First-principles data

PtCuPS2 [No. 36]; r²SCAN; lattice constant a 3.684 Å; lattice constant b 15.70 Å; lattice constant c 5.732 Å; density 7.087 g/cm³; mean distance to the nearest neighbour 2.214 Å
Ir3Rh3Al2 [Pmmm]; GGA-PBEsol; energy of formation -0.4 eV per atom
Zr3Pt2NiGe3 [No. 156], +0.5% biaxial strain in the (11-20) plane; GGA-PBEsol; volume 18 Å³ per atom
GeS2 [No. 137]; r²SCAN; mean electron mass 0.26 electron masses
C8H6Br2N2 [No. 29]; r2SCAN+rVV10; hole mass (harmonic mean over directions) 1.615 m_e
TaMo2PtSe8 [P2/m]; r2SCAN+rVV10; density of states within about 0.4 eV of the Fermi level 0.573 states/eV per atom
Fe9Co2Mn [No. 123]; SevenNet-0 (machine-learned potential); lowest optical phonon at the zone centre (negative if imaginary) 29.69 cm⁻¹
USbTe [No. 129]; r²SCAN; energy of formation -1.0 eV per atom
SrTa4O11 [No. 182], +2% uniaxial strain along [1-100], other dimensions held; HSE; computed band gap 4.9 eV
Co4NiPt4Cu [No. 8], at 4.5 GPa; HSE; density of states within about 0.2 eV of the Fermi level 0.339 states/eV per atom; spin polarisation near the Fermi level -21.62 %; largest spin moment on one atom 2.292 μB
V4Co [No. 69], at 12 GPa; GGA-PBEsol; density of states within about 0.2 eV of the Fermi level 1.471 states/eV per atom; shear modulus (Hill average) 52.07 GPa; Young's modulus (Hill average) 146.3 GPa; Poisson's ratio (Hill average) 0.405; longitudinal speed of sound in a polycrystal 6.611 km/s; transverse speed of sound in a polycrystal 2.638 km/s
chalcopyrite AgGaS2, +3.6% biaxial strain in the (100) plane, other dimensions held; HSE; computed band gap 2.1 eV [observed: unstrained AgGaS2 (chalcopyrite, I-42d): band gap = 2.73 eV (300 K)]
ScInGaAlAs4 [No. 6], at 0.5 GPa; PBE0; computed band gap 2.1 eV
Pd3Ag2Bi [No. 65]; DFT-LDA; density of states within about 0.2 eV of the Fermi level 0.401 states/eV per atom
Sn2GeSiO8 [No. 82]; PBE0@PBE; computed band gap 4.2 eV
Sc2MnNiO6 [P21/c]; N12; net moment 0.5 μB per atom
ScAl3N4 [No. 160], -1.5% biaxial strain in the (11-20) plane; GGA-PBEsol; hole mass (harmonic mean over directions) 1.056 m_e; energy relative to the unstrained cell 6.188 meV/atom; mean in-plane stress, positive in tension -5.662 GPa
TlFeCl6 [No. 148], spins parallel; LDA+U; net moment 0.6 μB per atom
Au4Cu2Li3 [No. 12]; GGA-PBEsol; volume 14 Å³ per atom
Ni4Cu5 [I4/mmm]; HSE; computed band gap 0.0 eV
TeSeO4 [No. 5]; PBEsol+D3(BJ); hole mass (harmonic mean over directions) 0.967 m_e
RuPt2AgCu4 [No. 166]; TM; net moment 0.3 μB per atom
Mg2Cu2PAs [No. 187]; rSCAN; energy of formation -0.4 eV per atom
HZn2PO5 [P-1]; PBEsol+D3 (remark: doubtful: it includes the strain energy of another functional's geometry); energy of formation -1.8 eV per atom